We ran Tersoff (force field) on cubic Si₅C₃ (space group P4̄3m) and found that its mixing enthalpy (reference states: C and Si, both in space group Fd3̄m) is 193.4 meV atom⁻¹.

We ran MEAM (force field) on tetragonal Si₃C (space group P4̄m2) (remark: doubtful: the cell and its end members may not have kept one structure) and found that its mixing enthalpy (reference states: C and Si, both in space group Fd3̄m) is 175.9 meV atom⁻¹.

When beta-SiC is calculated with MEAM (force field), the mixing enthalpy (reference states: C and Si, both in space group Fd3̄m) is -375.3 meV atom⁻¹.